We ran HSE on a (110) film of Ta3NbMn2 (about 9 Å thick ({110} on the underlying cubic axes)) and found that its work function is 4.70 eV.
When a thin (0001)-oriented layer of CoPd (film thickness ~8 Å, {111}-oriented with respect to the parent cubic axes, Pt in place of the outermost Pd) is calculated with rMS-RPBEl, the work function is 5.23 eV.
We ran optB88-vdW on the (110) facet of L21 TiRu2Si (10.5-Å-thick slab) and found that its work function is 4.60 eV.
When the (101) facet of PtAuSn4 in P4/mmm, no. 123 (11.4-Å-thick slab) is calculated with GGA-PBEsol, the work function is 4.16 eV.